Computed values

fluorinated α-Al₂O₃(0001) with 15.3 F/nm², ligand transfer F* + SnCl4 → Cl* + SnFCl3, which hands Cl to a top Al atom (originally bonded to 3 O and 3 F), 1.37 nm² cell / transition-state theory on r2SCAN+rVV10 (remark: this method missed its lab check on barriers; a lower path may exist; a surface atom is also pulled from its site; the products lie above the transition state) / log10 of the rate per empty site in s⁻¹ for gas-phase reactant at 1 Torr crossing the barrier at 150 °C: -26.9 / log10 of the rate per empty site in s⁻¹ for gas-phase reactant at 1 Torr crossing the barrier at 250 °C: -21.4 / log10 of the rate per empty site in s⁻¹ for gas-phase reactant at 1 Torr crossing the barrier at 350 °C: -17.6 / log10 k_ads→TS (s⁻¹) at 150 °C, adsorbed state as reactant: -19.2 / log10 k_ads→TS (s⁻¹) at 250 °C, adsorbed state as reactant: -13.0 / log10 k_ads→TS (s⁻¹) at 350 °C, adsorbed state as reactant: -8.9
SiH₂I₂(ads) → SiH₂I(ads) + I(ads) on TaSi₂(101̄2) (Si termination, Br precoverage 7.9 nm⁻²), 1.53 nm² cell / harmonic transition-state theory on optB88-vdW//rev-vdW-DF2 (remark: the same calculation in rev-vdW-DF2 missed its lab check on clean surfaces' barriers; the surface itself rearranges; an adsorbed state may be short-lived; it may split as it lands; the layer has a lower arrangement that the search missed; the layer rearranges into a higher form than its reference, and a lower one may exist; may include a further rebuilding of the surface; only an estimate, as no saddle converged) / decadic logarithm of the forward rate coefficient in s⁻¹ at 200 °C: -15.4 / decadic logarithm of the forward rate coefficient in s⁻¹ at 300 °C: -10.6 / decadic logarithm of the forward rate coefficient in s⁻¹ at 400 °C: -7.3
inward diffusion of S at the ferromagnetic Co(0001) surface, 2.1 S atoms/nm², from its most stable site on the surface to that 2.15 to 4.3 Å deep / r2SCAN+rVV10 on rescaled rev-vdW-DF2 geometries (remark: not checked against measurements; the saddle leads to a state with a displaced host atom) / E_a (overall, without ZPE): 4.82 eV
α-cristobalite SiO₂(101) surface with 4.9 single silanol groups per nm², band of the C-H stretch of CH2 bonded to two C (mixed with the symmetric C-H stretch of CH2 bonded to two C; one mode per cell) at the reacting site after the step O-H* + Ir(EtCp)(cod) → O-Ir(cod)* + EtCpH (cod = 1,5-cyclooctadiene), 1.6 nm² cell / GGA-PBEsol (remark: not checked against measurements; another conformer than in r2SCAN+rVV10; the product may have lower forms; rough, from few k-points) / infrared intensity per cell, sum of the two in-plane polarizations: 33 km/mol
gaseous Se(NH2)(NEtMe), name: amido(ethylmethylamido)selenium / G0W0@ωB97X-D3(BJ)//ωB97X-D3(BJ) (remark: not checked against measurements) / vertical ionization energy from occupied level 14 (counted from the HOMO, degenerate levels as one): 21.0 eV / vertical ionization energy from occupied level 15 (counted from the HOMO, degenerate levels as one): 22.1 eV / vertical ionization energy from occupied level 16 (counted from the HOMO, degenerate levels as one): 24.0 eV / vertical ionization energy from occupied level 17 (counted from the HOMO, degenerate levels as one): 27.0 eV / vertical ionization energy from occupied level 18 (counted from the HOMO, degenerate levels as one): 28.2 eV
GaAs(110) with 1 ML of OH on Ga and 1 ML of H on As (1 ML = one per top-layer atom of that element), Zn atom (in C2H5Zn; bonded to C, and to 2 O of the surface) of the adsorbed product of the step O-H* + ZnEt2 → O-ZnEt* + C2H6, coverage 0.74 per nm² / r2SCAN ΔSCF on r2SCAN+rVV10 geometries (remark: its lab check passed, but had no case like this; the surface is metastable, as it has a lower form; its calibration, in a metal, may not carry over; the product may have lower forms) / binding energy E_b of the zinc 2p3/2 level with respect to the vacuum level of the surface without adsorbates (calibrated to one measured line): 1026.14 eV
wurtzite GaN with Mg on 8.33% of the cation sites and Ge on 8.33% of the cation sites, stress-free, one quasi-random Ga40Mg4Ge4N48 cell, lowest unconstrained path found for polarization reversal in 48 formula units / r2SCAN+rVV10 / volume per cation at the transition state: 23.32 Å^3 / axial ratio c/a at the transition state: 1.643 / calculated E_g (at the transition state): 1.93 eV
Si0.5Ge0.5(100)-(2×1), with one Cl on each dimer atom, O atom (bonded to 2 Si of the surface; O-surface Si 1.62 to 1.64 Å) of reacted O3 (split into 2 × O (on Si) and O (on Ge and Si)), coverage 0.82 per nm² / r2SCAN ΔSCF on r2SCAN+rVV10 geometries (remark: one random arrangement of the alloy; other products may be lower) / binding energy E_b of the oxygen 1s level with respect to the vacuum level of the surface without adsorbates (calibrated to one measured line): 537.24 eV
H_i in a-In-Sn-O (In:Sn = 5:1), charge -1, as a hydroxyl whose O is bonded to Sn at 2.07 Å, In at 2.32 Å, with the next O 1.77 Å from H / r²SCAN (remark: a learned potential made the glass; this method's wavenumbers just missed their lab check) / harmonic O-H stretching frequency: 3218 cm⁻¹ / O-H bond length: 0.991 Å / q_Bader(H): 0.62 e
bare β-Si3N4(0001), surface N atom (bonded to 2 Si, and to C of the adsorbate; 0.3 Å below the adsorbate-free surface's top heavy atom) beside reacted dicobalt hexacarbonyl tert-butylacetylene (split into C12H9Co2O6 (on N and Si) and H (on N)), coverage 0.67 per nm² / r2SCAN+rVV10 (remark: the surface is metastable, as it has a lower form; other products may be lower) / shortest N–Si bond length: 1.72 Å / largest bond length d(N–Si): 1.75 Å / N–C(ads) bond length: 1.43 Å
platinum(335) surface (space group No. 225), unreconstructed, vicinal to (111) / RPBE on rescaled PBEsol geometries (remark: not checked against measurements) / WF: 5.42 eV [experiment: Pt (Fm-3m): work function = 5.3 eV (electrode metal)]
Si₃N₄ film on the Si(001) substrate, Si atom (bonded to 1 H at 1.48 Å, 1 N at 1.80 Å and 2 Si at 2.41 to 2.47 Å; bonded to the added H; 0.5 Å into the Si from the interface) at interstitial H (charge -1; 1.0 Å into the Si from the interface) in a stack / HSE (remark: one small model of the interface) / IAO-derived net atomic charge q(Si) in the ground state: 0.42 e
Ti(NMe2)4 adsorbed on GaN(0001), with OH on three in four of the top Ga atoms and H2O on the rest, coverage 0.95 per nm², intact / ωB97M-V//r2SCAN+rVV10 (remark: not checked against measurements; the slab has an unscreened polarization field; the surface is metastable, as it has a lower form; at best metastable, as a reacted form is lower in r2SCAN+rVV10) / binding energy to the surface (negative if bound): -0.82 eV
In-Ga-Zn oxide (amorphous, 4:1:1 metal atomic ratio), O atom (bonded to 2 In and 1 Ga; 3.64 Å from the defect) at an O vacancy with one H 2.5 Å away (charge -1; as H on metal; the missing O was bonded to 4 In; the metals nearest to the vacant site are In at 1.9 Å, In at 2.0 Å, In at 2.0 Å, In at 2.4 Å and In at 3.7 Å) / r²SCAN (remark: not checked against measurements; a learned potential made the glass; the structure isn't a minimum in HSE06; it may ionize in a larger cell; metals trap two of the electrons, and in HSE06 such forms are almost never as stable as charge +1; includes a lasting rearrangement of the glass; without the cell's charged background, about 0.2 eV higher per unit of positive charge; with the core hole its sign may differ) / initial-state ΔBE(O 1s) vs. the O mean in the defect-free film: -0.28 eV / initial-state O 1s core-level binding energy shift relative to the same atom in the defect-free structure: -0.04 eV
an O vacancy near the interface of SiO2 on the polar faces of 4H-SiC, 3.5 Å into the amorphous SiO2 from interface 1, the Si face, (0001), of 4H-SiC against SiO2, total charge 0, reaction: Si-Si + a free H atom → Si• + H-Si, or a bridge of H / r²SCAN (remark: one path at one site in one model; the start is hardly a minimum; the reactants have a lower arrangement; not checked against measurements) / initial-state energy relative to the neutral site and a free H atom: 0.23 eV
rhodium aluminide (space group No. 221), vanadium diffusing by the vacancy mechanism, on Al's site, paired with a vacancy of Al / RPBE on r2SCAN geometries (remark: not checked against measurements) / solute–vacancy binding energy (positive = attractive): 0.01 eV